DFT results

Ta4Pt5Zn (P4/mmm); r2SCAN; PDOS(EF) of tantalum 5d orbitals per eV per atom of Ta: 0.57; PDOS(EF) of platinum 5d orbitals per eV per atom of Pt: 0.22; PDOS(EF) of zinc 3d orbitals per eV per atom of Zn: 0.005
Zr6MnSi2 (P-62m); r2SCAN; PDOS(EF) of zirconium 4d orbitals per eV per atom of Zr: 1.02; PDOS(EF) of manganese 3d orbitals per eV per atom of Mn: 0.50; PDOS(EF) of silicon 3p orbitals per eV per atom of Si: 0.16
CdPt₅Sb (P4/mmm, tetragonal); r2SCAN; PDOS(EF) of platinum 5d orbitals per eV per atom of Pt: 0.36; PDOS(EF) of cadmium 4d orbitals per eV per atom of Cd: 0.013; PDOS(EF) of antimony 5s orbitals per eV per atom of Sb: 0.035; PDOS(EF) of antimony 5p orbitals per eV per atom of Sb: 0.25
ZrTi4In3 (P4/mmm); r2SCAN; PDOS(EF) of zirconium 4d orbitals per eV per atom of Zr: 1.14; PDOS(EF) of titanium 3d orbitals per eV per atom of Ti: 0.89; PDOS(EF) of indium 5s orbitals per eV per atom of In: 0.019; PDOS(EF) of indium 5p orbitals per eV per atom of In: 0.18
As₂Sb (C2/m, monoclinic); r²SCAN+rVV10; PDOS(EF) of antimony 5s orbitals per eV per atom of Sb: 0.017; PDOS(EF) of antimony 5p orbitals per eV per atom of Sb: 0.28; PDOS(EF) of arsenic 4s orbitals per eV per atom of As: 0.005; PDOS(EF) of arsenic 4p orbitals per eV per atom of As: 0.042
Sc2MgTiO (P4/mmm); r2SCAN; PDOS(EF) of scandium 3d orbitals per eV per atom of Sc: 0.47; PDOS(EF) of titanium 3d orbitals per eV per atom of Ti: 0.72; PDOS(EF) of oxygen 2p orbitals per eV per atom of O: 0.023
AlCNbTi (P-6m2, hexagonal); r2SCAN; PDOS(EF) of titanium 3d orbitals per eV per atom of Ti: 0.65; PDOS(EF) of niobium 4d orbitals per eV per atom of Nb: 0.43; PDOS(EF) of aluminum 3p orbitals per eV per atom of Al: 0.12; PDOS(EF) of carbon 2p orbitals per eV per atom of C: 0.034
Hf₄N₂Si (Cmcm, orthorhombic); r2SCAN; PDOS(EF) of hafnium 5d orbitals per eV per atom of Hf: 0.54; PDOS(EF) of silicon 3p orbitals per eV per atom of Si: 0.085; PDOS(EF) of nitrogen 2p orbitals per eV per atom of N: 0.086
Chevrel-phase Mo₆Se₈Sm; r2SCAN; PDOS(EF) of samarium 5d orbitals per eV per atom of Sm: 0.23; PDOS(EF) of molybdenum 4d orbitals per eV per atom of Mo: 0.86; PDOS(EF) of selenium 4p orbitals per eV per atom of Se: 0.28
Co₃PdZr₈ (C222, orthorhombic); r2SCAN; PDOS(EF) of zirconium 4d orbitals per eV per atom of Zr: 1.01; PDOS(EF) of cobalt 3d orbitals per eV per atom of Co: 0.70; PDOS(EF) of palladium 4d orbitals per eV per atom of Pd: 0.17
Al₂Co₃Mo (P4/mmm, tetragonal); r2SCAN; PDOS(EF) of molybdenum 4d orbitals per eV per atom of Mo: 0.62; PDOS(EF) of cobalt 3d orbitals per eV per atom of Co: 0.37; PDOS(EF) of aluminum 3p orbitals per eV per atom of Al: 0.092
AsLa₈Sb₃Te₄ (R-3m, rhombohedral); r²SCAN+rVV10; PDOS(EF) of tellurium 5s orbitals per eV per atom of Te: 0.003; PDOS(EF) of tellurium 5p orbitals per eV per atom of Te: 0.064
Co₆In₅Mn (Cmmm, orthorhombic); r2SCAN; PDOS(EF) of manganese 3d orbitals per eV per atom of Mn: 0.15; PDOS(EF) of cobalt 3d orbitals per eV per atom of Co: 0.65; PDOS(EF) of indium 5s orbitals per eV per atom of In: 0.029; PDOS(EF) of indium 5p orbitals per eV per atom of In: 0.22
Zr2V3Ni (R-3m); r2SCAN; PDOS(EF) of zirconium 4d orbitals per eV per atom of Zr: 0.66; PDOS(EF) of vanadium 3d orbitals per eV per atom of V: 1.13; PDOS(EF) of nickel 3d orbitals per eV per atom of Ni: 0.58
Ta2V3Si (P63/mmc); r2SCAN; PDOS(EF) of tantalum 5d orbitals per eV per atom of Ta: 0.67; PDOS(EF) of vanadium 3d orbitals per eV per atom of V: 1.02; PDOS(EF) of silicon 3p orbitals per eV per atom of Si: 0.24
Ba₂LaSr₃Te₆ (C2/m, monoclinic); r²SCAN+rVV10; PDOS(EF) of barium 5d orbitals per eV per atom of Ba: 0.33; PDOS(EF) of strontium 4d orbitals per eV per atom of Sr: 0.27; PDOS(EF) of lanthanum 5d orbitals per eV per atom of La: 1.17; PDOS(EF) of lanthanum 4f orbitals per eV per atom of La: 0.16; PDOS(EF) of tellurium 5s orbitals per eV per atom of Te: 0.001; PDOS(EF) of tellurium 5p orbitals per eV per atom of Te: 0.031
AuLa₂N (Pnma, orthorhombic); r²SCAN+rVV10; PDOS(EF) of lanthanum 5d orbitals per eV per atom of La: 0.59; PDOS(EF) of lanthanum 4f orbitals per eV per atom of La: 0.058; PDOS(EF) of gold 5d orbitals per eV per atom of Au: 0.040; PDOS(EF) of nitrogen 2p orbitals per eV per atom of N: 0.090
Co₃Pt (Pmm2, orthorhombic); r2SCAN; PDOS(EF) of cobalt 3d orbitals per eV per atom of Co: 0.67; PDOS(EF) of platinum 5d orbitals per eV per atom of Pt: 0.28
Ta3Ge (P42/n); r2SCAN; PDOS(EF) of tantalum 5d orbitals per eV per atom of Ta: 0.56; PDOS(EF) of germanium 4s orbitals per eV per atom of Ge: 0.007; PDOS(EF) of germanium 4p orbitals per eV per atom of Ge: 0.063
AgF₄Pd (I4/mcm, tetragonal); r2SCAN; PDOS(EF) of silver 4d orbitals per eV per atom of Ag: 1.07; PDOS(EF) of palladium 4d orbitals per eV per atom of Pd: 1.25; PDOS(EF) of fluorine 2p orbitals per eV per atom of F: 0.20
Pt₂SrZn₂ (I4/mmm, tetragonal); r2SCAN; PDOS(EF) of strontium 4d orbitals per eV per atom of Sr: 0.54; PDOS(EF) of platinum 5d orbitals per eV per atom of Pt: 0.13; PDOS(EF) of zinc 3d orbitals per eV per atom of Zn: 0.009
Al₁₂GeZn₃ (P4/mmm, tetragonal); r2SCAN; PDOS(EF) of zinc 3d orbitals per eV per atom of Zn: 0.019; PDOS(EF) of aluminum 3p orbitals per eV per atom of Al: 0.25; PDOS(EF) of germanium 4s orbitals per eV per atom of Ge: 0.11; PDOS(EF) of germanium 4p orbitals per eV per atom of Ge: 0.27
Au₂Ga₂SnSr (P-3m1, trigonal); r2SCAN; PDOS(EF) of strontium 4d orbitals per eV per atom of Sr: 0.36; PDOS(EF) of gold 5d orbitals per eV per atom of Au: 0.095; PDOS(EF) of gallium 4s orbitals per eV per atom of Ga: 0.068; PDOS(EF) of gallium 4p orbitals per eV per atom of Ga: 0.41; PDOS(EF) of tin 5s orbitals per eV per atom of Sn: 0.12; PDOS(EF) of tin 5p orbitals per eV per atom of Sn: 0.38
CoNbTi₄ (C2/m, monoclinic); r2SCAN; PDOS(EF) of titanium 3d orbitals per eV per atom of Ti: 1.10; PDOS(EF) of niobium 4d orbitals per eV per atom of Nb: 0.91; PDOS(EF) of cobalt 3d orbitals per eV per atom of Co: 0.33
SiSrZn (P6₃/mmc, hexagonal); r2SCAN; PDOS(EF) of strontium 4d orbitals per eV per atom of Sr: 0.37; PDOS(EF) of zinc 3d orbitals per eV per atom of Zn: 0.009; PDOS(EF) of silicon 3p orbitals per eV per atom of Si: 0.23
MoNbPdTi (P4mm, tetragonal); r2SCAN; PDOS(EF) of titanium 3d orbitals per eV per atom of Ti: 0.94; PDOS(EF) of niobium 4d orbitals per eV per atom of Nb: 1.00; PDOS(EF) of molybdenum 4d orbitals per eV per atom of Mo: 0.33; PDOS(EF) of palladium 4d orbitals per eV per atom of Pd: 0.31
As₂C₂Nb₃V (P3m1, trigonal); r2SCAN; PDOS(EF) of niobium 4d orbitals per eV per atom of Nb: 0.54; PDOS(EF) of vanadium 3d orbitals per eV per atom of V: 1.00; PDOS(EF) of carbon 2p orbitals per eV per atom of C: 0.078; PDOS(EF) of arsenic 4s orbitals per eV per atom of As: 0.016; PDOS(EF) of arsenic 4p orbitals per eV per atom of As: 0.16
Au₂Ge₂Sr (P4/nmm, tetragonal); r2SCAN; PDOS(EF) of strontium 4d orbitals per eV per atom of Sr: 0.31; PDOS(EF) of gold 5d orbitals per eV per atom of Au: 0.12; PDOS(EF) of germanium 4s orbitals per eV per atom of Ge: 0.061; PDOS(EF) of germanium 4p orbitals per eV per atom of Ge: 0.46
CuP₂Y (Fmm2, orthorhombic); r2SCAN; PDOS(EF) of yttrium 4d orbitals per eV per atom of Y: 0.13; PDOS(EF) of copper 3d orbitals per eV per atom of Cu: 0.081; PDOS(EF) of phosphorus 3p orbitals per eV per atom of P: 0.19
Ca₂Ga₄IrRh₃ (P-4m2, tetragonal); r2SCAN; PDOS(EF) of calcium 3d orbitals per eV per atom of Ca: 0.16; PDOS(EF) of rhodium 4d orbitals per eV per atom of Rh: 0.35; PDOS(EF) of iridium 5d orbitals per eV per atom of Ir: 0.28; PDOS(EF) of gallium 4s orbitals per eV per atom of Ga: 0.053; PDOS(EF) of gallium 4p orbitals per eV per atom of Ga: 0.30
GaNiRh₂ (P4/mmm, tetragonal); r2SCAN; PDOS(EF) of rhodium 4d orbitals per eV per atom of Rh: 0.41; PDOS(EF) of nickel 3d orbitals per eV per atom of Ni: 0.93; PDOS(EF) of gallium 4s orbitals per eV per atom of Ga: 0.039; PDOS(EF) of gallium 4p orbitals per eV per atom of Ga: 0.073
Au₂NiSn₄ (R-3m, rhombohedral); r2SCAN; PDOS(EF) of nickel 3d orbitals per eV per atom of Ni: 0.68; PDOS(EF) of gold 5d orbitals per eV per atom of Au: 0.13; PDOS(EF) of tin 5s orbitals per eV per atom of Sn: 0.11; PDOS(EF) of tin 5p orbitals per eV per atom of Sn: 0.38